Computed values

N diffusion along the Σ11 (113)[1-10] symmetric tilt grain boundary in bcc Mo
functional: RPBE
remark: the same calculation in r2SCAN missed its lab check
E_segr vs the solute in its ground-state site in bulk Mo (<0 = bound): -2.27 eV